First-principles data

r²SCAN predicts that Pd₅SbP (P4/mmm) has a bulk modulus B0 of 163 GPa. r²SCAN predicts that RhMn₄V₅ (P4/mmm) has an average interband dielectric loss factor ε″ over the 800–2500 nm band of 35. HSE06 predicts that SnFeZnLaO₆ (Pc) has a largest unsigned sphere-projected magnetic moment among iron sites of 3.94 μB and a largest unsigned sphere-projected magnetic moment among oxygen sites of 0.14 μB. r²SCAN gives Pt₁₂ScY₃ (P4/mmm) an absorptive part of the interband relative permittivity at 0.5 eV of 18, an absorptive part of the interband relative permittivity at 0.75 eV of 17, an absorptive part of the interband relative permittivity at 1 eV of 14, an absorptive part of the interband relative permittivity at 1.25 eV of 23, an absorptive part of the interband relative permittivity at 1.5 eV of 18 and an absorptive part of the interband relative permittivity at 2 eV of 24. r²SCAN predicts that CaNaB₅O₉ (P2₁/c) has a conduction-band effective mass of 0.67 m_0. r²SCAN+rVV10 gives Tb₁₀B₂Br₁₅ (P-1) a Drude plasma energy ħΩ_p of 1.12 eV, a √⟨v_F²⟩ of 2.09 ×10⁵ m/s, a ρλ of 85.5 ×10⁻¹⁶ Ω m², a lowest plasma frequency ωp of 0.66 eV, a maximum plasma frequency of 1.51 eV and a resistivity scaling figure of merit ρλ for the best axis of 50.1 ×10⁻¹⁶ Ω m². r²SCAN+U gives In2CrF6 (P-1) an average partial charge on indium by Bader partitioning of 1.55 e, an average partial charge on chromium by Bader partitioning of 1.61 e and an average partial charge on fluorine by Bader partitioning of -0.79 e. r²SCAN gives GaFe₄V₃ (R-3m) an average partial charge on vanadium by Bader partitioning of 0.85 e, an average partial charge on iron by Bader partitioning of -0.56 e and an average partial charge on gallium by Bader partitioning of -0.30 e. r²SCAN predicts that HfSm₃Na₃S₈ (R-3m) has an energy separation ΔE to the next valence band of 0.00 eV. r²SCAN gives K2BeF4 (Pnma) a n(K 3p) per atom summed over filled states of 6.0, a barycentre of the filled part of the K 3p band referenced to the valence band edge Ev of -9.30 eV, a n(F 2p) per atom summed over filled states of 5.7 and a barycentre of the filled part of the F 2p band referenced to the valence band edge Ev of -1.12 eV. r²SCAN predicts that Pt₃RuSc₂Si₄ (P-4m2) has a maximum ρλ over the transport axes of 46.0 ×10⁻¹⁶ Ω m². r²SCAN gives BiCmS₃ (Pnma) a calculated band gap of 1.8 eV. r²SCAN+rVV10 predicts that Cu₅AgCl₁₂ (P-1) has a net spin moment of 0.0 μ_B/atom. r²SCAN+rVV10 gives La₃SrSe₄ (Cmmm) a shear modulus μ of 36.6 GPa, a Young modulus of 93.2 GPa, a Poisson's ratio σ of 0.27, a mass density of 5.97 g cm⁻³, a bulk modulus of 67.9 GPa and a universal anisotropy of 2.2. r²SCAN+rVV10 gives RbSe2Br6 (C2/c) a ⟨V_Bader⟩(Rb) of 28.8 Å3, a ⟨V_Bader⟩(Se) of 25.2 Å3 and a ⟨V_Bader⟩(Br) of 37.7 Å3. r²SCAN predicts that InSc (P4/mmm) has a reflectivity for light of wavelength 450 nm of 50 %, a reflectivity for light of wavelength 550 nm of 48 %, a reflectivity for light of wavelength 633 nm of 45 % and a reflectivity for light of wavelength 650 nm of 45 %.